- rhombohedral LiZnSeCl (R3m, #160): TASK mean electron effective mass 0.24 electron masses